Computed values

compound & symmetry & system & theory & remark & result \\
\hline
Y$_{3}$Ni$_{2}$AuIn$_{3}$ & P$\bar{6}$2m & (10$\bar{1}$0) surface, 6.5 Å film & PBEsol+DMFT & - & maximum long-time d-shell magnetic moment in the paramagnetic phase 0.037 μB; largest instantaneous d-electron local moment 0.985 μB; quasiparticle mass enhancement 1.037 \\
Ba$_{2}$SrIn$_{2}$As$_{4}$ & P$\bar{1}$ & neutral Sr monovacancy, 36-atom cell & DFT (r2SCAN) & - & average outward movement of the atoms coordinating the defect site -0.284 angstrom; maximum atomic displacement in the host lattice 1.382 angstrom \\
GaSb-I & - & Sn-on-Sb substitution, 1 in 16 & DFT (r2SCAN) & doubtful & substitution energy 0.67 eV \\
Pd4Cu3As & I4/mmm & - & hybrid DFT (HSE06) & - & density of states N(E) averaged over approximately E$_{F}$ ± 0.4 eV 0.291 states/eV per atom \\
CdInSbSe & - & thin film exposing the (11$\bar{2}$0) face, about 9 Å thick (on the ordered crystal's own axes), with As for the outermost Sb & hybrid DFT (HSE06) & - & ionization potential 5.63 eV \\
Mg$_{2}$ZnS$_{2}$Se & Cmc2$_{1}$ & - & HISS & - & calculated minimum direct band gap 4.285 eV \\
V$_{4}$Co$_{3}$Ru & Im$\bar{3}$m & - & hybrid DFT (HSE06) & doubtful: the cells may be in different spin or electronic states, so their differences needn't come from the stated change & mixing enthalpy with respect to Pm$\bar{3}$m VRu and Pm$\bar{3}$m VCo -15.80 meV per atom \\
Ta2Co6B & Fm-3m & (111) surface, 8.5 Å film & MACE-MPA-0 (machine-learned potential) & - & γ$_{surf}$ 2.42 J m-2 \\